At the WC level, an ordered Ta₀.₅Nb₀.₅C(110) slab [P4/mmm] (film thickness 4.4 Å) shows a density of states within about 0.2 eV of the Fermi level of 0.390 states/eV per atom.
At the PBE level, an epsilon-Ti₂N(001) slab [P4₂/mnm] (film thickness 7.6 Å) shows a density of states within about 0.2 eV of the Fermi level of 0.974 states/eV per atom.